Computed values

## otherwise clean Si(001)-(2×1) surface, band of the Si-H stretch of SiH bonded to Ge and two Si (one mode per cell) at the reacting site before the step H* + Cl* → HCl(g) (at the two atoms of one dimer (Si-H and Ge-Cl)), 2.4 nm² cell
rev-vdW-DF2 results
harmonic wavenumber: 2102 cm-1

## a-SiO$_{2}$ with 4.1 surface OH sites per nm², band of the Si-O stretch of OH bonded to Si (mixed with the motion of the slab's own bonds; the lower in wavenumber of 2 such; one mode per cell) at the reacting site before the step O-H* + SiH2I2 → O-SiH2I* + HI, 1.5 nm² cell
r2SCAN+rVV10 results
remark: such values missed their lab check in r2SCAN+rVV10; one small patch, and a learned potential made the glass; less sure, as it couples to atoms that were held
harmonic wavenumber: 924 cm-1
harmonic wavenumber with D in place of H: 907 cm-1

## α-Al2O3 in R-3c, C on Al's site next to Mg on Al's site, charge 0, C1 symmetry, local vibrational mode: the 3rd highest of 3, mostly of atoms other than the defect's C
DFT-r2SCAN results
remark: its lab check passed, but had no case like this
harmonic wavenumber: 1051 cm-1

## β-Si$_{3}$N$_{4}$(0001) with 6.0 NH$_{2}$/nm² and 6.0 NH/nm², gain peak (mostly the antisymmetric N-H stretch of hydrogen-bonded NH2 bonded to Hf and Si) in the infrared difference spectrum (after less before, reacting groups only, field normal to the surface, 20 cm-1 line width) of the step N-H* + Hf(OMe)4 → N-Hf(OMe)3* + MeOH, 1.5 nm² cell
r2SCAN+rVV10 results
remark: such values missed their lab check in r2SCAN+rVV10; the product may have lower forms
harmonic wavenumber: 3505 cm-1

## hydroxylated m-HfO$_{2}$(-111) surface (OH coverage: 2.3 nm⁻² terminal, 2.3 nm⁻² bridging), band of the skeletal bend at Hf bonded to six O (mixed with the skeletal bend at Mo bonded to five C and O; skeletal bend at Hf bonded to seven O; one mode per cell) at the reacting site after the step Mo(CO)6 → Mo(CO)5* + CO, 1.3 nm² cell
rev-vdW-DF2 results
remark: such values missed their lab check in r2SCAN+rVV10; the product may have lower forms; less sure, as it couples to atoms that were held
harmonic wavenumber: 409 cm-1